Computed values

monoclinic ZrO2 in P21/c, N(O), 3-fold Zr-coordinated O site, mean distance 2.09 Å, total magnetic moment 0 μB for q = +3 and 1 μB for q = +2, metastable configuration for q = +3 by HISS (remark: one charge is never the lowest (negative U); a lower electronic state was found; such values missed their lab check) -> structural relaxation energy of the q = +3 state from the atomic positions of the q = +2 state 1.44 eV, dimensionless Huang–Rhys coupling constant S for the defect relaxing in charge state +3 from its charge +2 geometry 33, ħΩ (charge +3, +3/+2 configuration coordinate) 39 meV, structural relaxation energy of the q = +2 state from the atomic positions of the q = +3 state 1.60 eV, dimensionless Huang–Rhys coupling constant S for the defect relaxing in charge state +2 from its charge +3 geometry 33, ħΩ (charge +2, +3/+2 configuration coordinate) 44 meV
wurtzite AlN in P63mc, As(Al), M_tot = 1 μ_B at q = -1, M_tot = 0 μ_B at q = -2 by DD-r2SCAN (remark: one charge is never the lowest (negative U); such values missed their lab check) -> structural relaxation energy of the q = -1 state from the atomic positions of the q = -2 state 0.96 eV, dimensionless Huang–Rhys coupling constant S for the defect relaxing in charge state -1 from its charge -2 geometry 19, ħΩ (charge -1, -1/-2 configuration coordinate) 45 meV, structural relaxation energy of the q = -2 state from the atomic positions of the q = -1 state 1.06 eV, dimensionless Huang–Rhys coupling constant S for the defect relaxing in charge state -2 from its charge -1 geometry 21, ħΩ (charge -2, -1/-2 configuration coordinate) 45 meV
monoclinic HfO2 in P21/c, Si(Hf)-H(i) complex, M_tot = 0 μ_B at q = +1, M_tot = 1 μ_B at q = 0 by DD-r2SCAN (remark: one charge is never the lowest (negative U); such values missed their lab check) -> structural relaxation energy of the q = +1 state from the atomic positions of the q = 0 state 3.10 eV
hexagonal La2O3 in P-3m1, Cu on La's site, net spin 1 μB at charge +1 and 0 μB at charge 0 by r2SCAN meta-GGA (remark: it has rearranged away from the named sites; the same atoms are lower as another defect; from an extrapolated curve; such values missed their lab check) -> structural relaxation energy of the q = +1 state from the atomic positions of the q = 0 state 0.45 eV, dimensionless Huang–Rhys coupling constant S for the defect relaxing in charge state +1 from its charge 0 geometry 14
c-Si, S(Si)-S(Si) complex, M_tot = 0 μ_B at q = +2, M_tot = 1 μ_B at q = +1 by HSE06 hybrid DFT (remark: such values missed their lab check) -> structural relaxation energy of the q = +2 state from the atomic positions of the q = +1 state 0.02 eV, dimensionless Huang–Rhys coupling constant S for the defect relaxing in charge state +2 from its charge +1 geometry 0.85, ħΩ (charge +2, +2/+1 configuration coordinate) 25 meV, structural relaxation energy of the q = +1 state from the atomic positions of the q = +2 state 0.02 eV, dimensionless Huang–Rhys coupling constant S for the defect relaxing in charge state +1 from its charge +2 geometry 0.82, ħΩ (charge +1, +2/+1 configuration coordinate) 24 meV
alpha-Al2O3 in R-3c, N on O's site next to a vacancy of O, net spin 1 μB at charge +2 and 0 μB at charge +1, in a metastable form at charge +1 by HSE06 hybrid DFT (remark: such values missed their lab check) -> structural relaxation energy of the q = +2 state from the atomic positions of the q = +1 state 1.51 eV, dimensionless Huang–Rhys coupling constant S for the defect relaxing in charge state +2 from its charge +1 geometry 23, ħΩ (charge +2, +2/+1 configuration coordinate) 58 meV, structural relaxation energy of the q = +1 state from the atomic positions of the q = +2 state 1.58 eV, dimensionless Huang–Rhys coupling constant S for the defect relaxing in charge state +1 from its charge +2 geometry 22, ħΩ (charge +1, +2/+1 configuration coordinate) 64 meV
4H-SiC in P63mc, P(Si)-V(Si) complex, first defect on the hexagonal (h) and second on the cubic (k) Si site, net magnetic moment 1 μB when the charge is -2 and 0 μB when it is -3 by r2SCAN meta-GGA (remark: such values missed their lab check) -> structural relaxation energy of the q = -2 state from the atomic positions of the q = -3 state 0.28 eV, dimensionless Huang–Rhys coupling constant S for the defect relaxing in charge state -2 from its charge -3 geometry 3.6, ħΩ (charge -2, -2/-3 configuration coordinate) 65 meV, structural relaxation energy of the q = -3 state from the atomic positions of the q = -2 state 0.35 eV, dimensionless Huang–Rhys coupling constant S for the defect relaxing in charge state -3 from its charge -2 geometry 4.3, ħΩ (charge -3, -2/-3 configuration coordinate) 73 meV
zinc-blende ZnS in F-43m, Ge on Zn's site, net spin 1 μB at charge +1 and 0 μB at charge 0 by HISS (remark: such values missed their lab check) -> structural relaxation energy of the q = +1 state from the atomic positions of the q = 0 state 0.67 eV, dimensionless Huang–Rhys coupling constant S for the defect relaxing in charge state +1 from its charge 0 geometry 20, ħΩ (charge +1, +1/0 configuration coordinate) 32 meV, structural relaxation energy of the q = 0 state from the atomic positions of the q = +1 state 0.75 eV, dimensionless Huang–Rhys coupling constant S for the defect relaxing in charge state 0 from its charge +1 geometry 23, ħΩ (charge 0, +1/0 configuration coordinate) 31 meV
HfZrO4 in Pc, Rh on Hf's site, net spin 1 μB at charge -2 and 0 μB at charge -3, in a metastable form at charge -2 by HSE06 hybrid DFT (remark: such values missed their lab check) -> structural relaxation energy of the q = -2 state from the atomic positions of the q = -3 state 1.16 eV, dimensionless Huang–Rhys coupling constant S for the defect relaxing in charge state -2 from its charge -3 geometry 34, ħΩ (charge -2, -2/-3 configuration coordinate) 29 meV, structural relaxation energy of the q = -3 state from the atomic positions of the q = -2 state 1.18 eV, dimensionless Huang–Rhys coupling constant S for the defect relaxing in charge state -3 from its charge -2 geometry 36, ħΩ (charge -3, -2/-3 configuration coordinate) 27 meV